Computed values

| formula | symmetry | case | method | remark | theoretical electronic band gap [eV] |
|---|---|---|---|---|---|
| MoCu5 | No. 123 | (110) facet, 9.0 Å film | r2SCAN+D3(BJ) | - | 0.00 |
| La2Ni2Sn | P4/mbm | - | optB86b-vdW | - | 0.00 |
| BaPd4Ge4 | No. 87 | (001) facet, 4.8 Å film | HSE06 hybrid DFT | doubtful | 0.45 |
| Pt2Cu | - | (0001) surface slab, about 13 Å thick, with Pd for the outermost Pt | HSE12 | - | 0.00 |